Computed values

formula; system; functional; remark; ⟨d⟩ of the stretching bonds [Å]
α-cristobalite SiO2(101) surface with 4.9 single silanol groups per nm²; "band of the O-H stretch of hydrogen-bonded OH bonded to Si (the higher in wavenumber of 2 such; one mode per cell) at the reacting site after the step O-Hf(C5H5)(NMe2)2* → O-HfH(C5H5)(NMe2)* + MeN=CH2 (earlier: HfCp(NMe2)3 binds at O-H and loses NMe2 as HNMe2), slab model with a cell area of 1.6 nm²"; PBEsol; the product may have lower forms; 0.992